Simulation summary

| Compound | Space group | Case | Theory | Remark | Result |
|---|---|---|---|---|---|
| a single Ir adatom at an A step (with a square microfacet), with Ni in every second site of its edge, of Ir(111) | - | - | transition-state theory on r²SCAN+rVV10 with PBEsol's prefactor | this method missed its lab check on barriers; the adatom is metastable, as it's lower once it enters or rearranges the surface; the slab's magnetism may be an artefact; the added element's arrangement is assumed | intralayer hop rate per path on the terrace, 25 °C 33000 s⁻¹; intralayer hop rate per path on the terrace, 100 °C 1.3e+06 s⁻¹; intralayer hop rate per path on the terrace, 250 °C 8.9e+07 s⁻¹; intralayer hop rate per path on the terrace, 400 °C 9.2e+08 s⁻¹ |
| CoSi2 | Fm-3m | randomly placed interstitial H atoms, 12.1 per 100 lattice sites | r²SCAN on PBEsol geometries | not fully relaxed | electronic density of states at the Fermi energy, N(EF) 0.22 states/(eV atom) |
| p(2×1)-O/Mo(110) (0.5 ML, threefold hollow) | - | surface Mo atom (bonded to O and 9 Mo, and to N and F of the adsorbate; 1.0 Å below the adsorbate-free surface's top heavy atom) beside reacted NF3 (split into N (on Mo) and 3 × F (on Mo)), coverage 0.89 per nm² | r²SCAN ΔSCF on r²SCAN+rVV10 geometries | its lab check passed, but had no case like this; other products may be lower | Mo 3d5/2 core-level binding energy relative to EF (calibrated against one experimental peak) 228.44 eV; Mo 3d5/2 binding energy shift relative to the substrate peak 0.54 eV; Mo 3d5/2 CLS in the initial-state approximation, relative to the substrate peak 0.64 eV; Mo 3d5/2 final-state shift vs. the substrate line -0.10 eV |
| fifth intermediate in the aqueous cleavage of the Si-N bond of Si(NHSiH3)2F-NHSiH3 (a cluster model of silicon nitride) by water (helped by NH4⁺) | - | 3 further explicit waters, etchant at 1 mol/L, associative path; at this point: adduct | ωB97M-V/SMD//B3LYP-D4 | - | Si–N(leaving group) Wiberg bond index 0.44; charge of the central Si in Knizia's intrinsic atomic orbital scheme 1.78 e; IAO-derived partial atomic charge on the N being displaced -0.94 e; Wiberg bond index of the newly formed Si–O bond 0.67 |
| the gas-phase dissociative electron attachment e⁻ + MoCl(NH2) → MoCl + NH2⁻ | - | - | CCSD(T)//ωB97X-D3(BJ) | not checked against measurements | Eth (thermochemical, 0 K) 2.72 eV |
| Ti2AlC | No. 194 | O at a vacancy trap on the Ti sublattice, O next to 3 Ti, one Al atom moved from its own site to a site of Ti, including the vacancy's formation, O taken from H2O with release of H2, removed Ti referred to the pure element | r²SCAN+rVV10 on rescaled r²SCAN geometries | not checked against measurements | E_sol (no ZPE) 2.30 eV; zero-point-corrected dissolution energy (zero-point term from r²SCAN) 2.07 eV |
| Co | No. 194 | hydrogen atoms inserted at random interstitial positions, 3.1 per 100 lattice sites, begun with parallel moments, atoms at rest, averaged over directions, two spin channels in parallel | LDA + Kubo-Greenwood on PBEsol geometries | not checked against measurements; the extrapolation to zero broadening is over 20% unsure; may be somewhat high, as the method gives the perfect crystal a resistivity too; spin mixing could raise it; functionals differ widely on it | residual resistivity ρ0 3.1 μΩ cm; concentration-normalised residual resistivity of the defects 0.99 μΩ cm per % of sites |
| amorphous In-Ga-Zn-O (In:Ga:Zn = 2:1:3) | - | Zn atom (bonded to 4 O; 3.53 Å from the defect) at an O vacancy holding two H (charge +2; as one H on metal and a hydroxyl; the missing O was bonded to 1 In and 2 Zn; nearest metals Zn at 1.9 Å, In at 2.2 Å, Zn at 2.4 Å, In at 3.1 Å and Zn at 3.6 Å) | HSE06 on r²SCAN geometries | such values missed their lab check; a learned potential made the glass | electric quadrupole interaction constant C_Q(⁶⁷Zn) 22.0 MHz |
| the reaction SiH2* → SiH* + H* on Mo/Si-terminated tetragonal MoSi2(110) | - | - | harmonic transition-state theory on RPBE//rev-vdW-DF2 | only an estimate, as no saddle converged | log10 of the forward rate constant in s⁻¹ at 200 °C 12.2; log10 of the forward rate constant in s⁻¹ at 300 °C 12.4; log10 of the forward rate constant in s⁻¹ at 400 °C 12.5; base-10 logarithm of the per-site reverse rate constant in s⁻¹ at 300 °C and unit coverages 12.3 |
| gaseous SiOCl2 | - | name: dichlorooxosilicon | binary-encounter-Bethe (BEB) theory on Hartree-Fock orbitals with an ωB97M-V threshold | not checked against measurements | electron ionization (EI) cross-section peak energy 78 eV |
| bare Ru(0001) | - | O atom (in C5H7O2; bonded to C, and to Ru of the surface; O-C 1.31 Å, O-surface Ru 2.03 Å) of the adsorbed product of the step Cu(acac)2 → Cu(acac)* + acac*, coverage 0.99 per nm² | r²SCAN ΔSCF on r²SCAN+rVV10 geometries | not checked against measurements; the product may have lower forms | ΔEB(O 1s) relative to O bound to 2 H in H2O(g), with the adsorbate-free work function φ added to the Fermi-referenced EB -4.31 eV; initial-state (IS) shift of the O 1s core-electron binding energy from that of O attached to 2 H in gaseous H2O, corrected by adding the adsorbate-free surface's work function 0.93 eV; core-hole relaxation component of the oxygen 1s binding energy shift relative to O bonded to 2 H in an isolated H2O molecule, vacuum-aligned by adding the work function of the adsorbate-free slab -5.24 eV |
| aqueous [NbO(OH)(H2O)4]²⁺ | - | distorted octahedral, singlet | ωB97M-V/SMD//B3LYP-D4 with no outer waters | - | IAO partial charge of Nb 1.89 e; partial charge on the hydroxide ligand from intrinsic atomic orbital analysis -0.28 e; mean net charge per inner-sphere water molecule in the intrinsic atomic orbital basis 0.23 e; IAO-derived charge on the oxo (=O) ligand -0.55 e; IAO charge on the most positive H 0.468 e |